crystal; space group; system; theory; remark; defect formation energy [eV]
orthorhombic In2AlNAs2; Imm2, #44; H_i× center, 30-atom host supercell, chemical potentials taken from the elemental phases; DFT-LDA; doubtful: it includes the strain energy of another functional's geometry; -0.54
MAX-phase Mo2GaC; -; V_C× center, 32-atom host supercell, chemical potentials taken from the elemental phases; DFT-LDA; doubtful: it includes the strain energy of another functional's geometry; 0.40
monoclinic HfO2; P21/c; neutral O vacancy (3-fold site), 24-atom cell, Hf-rich; r2SCAN meta-GGA; -; 1.16
trigonal SnBi4Te7; P-3m1, #164; Te_Bi× center (site 2 of 2), 36-atom host supercell, chemical potentials taken from the elemental phases; optB88-vdW; doubtful: it includes the strain energy of another functional's geometry; 1.31
tetragonal RhNiAs; P4/nmm, #129; As_Ni× center, 24-atom host supercell, chemical potentials taken from the elemental phases; r2SCAN meta-GGA; doubtful: it includes the strain energy of another functional's geometry; 4.26
rhombohedral Ti2Pt2GeSi; R3m, #160; V_Si× center, 24-atom host supercell, chemical potentials taken from the elemental phases; DFT-LDA; doubtful: it includes the strain energy of another functional's geometry; 4.56
trigonal Se (selenium); P3121, #152; O_i× center, (0001) biaxial strain ε = -0.8%, 27-atom cell, relative to the pure elements; SevenNet-l3i5+D3(BJ) (machine-learned potential); -; -0.12
hexagonal Ge3Si3N8; P-6, #174; Ge_i× center, 28-atom host supercell, chemical potentials taken from the elemental phases; DFT (PBEsol); -; 4.85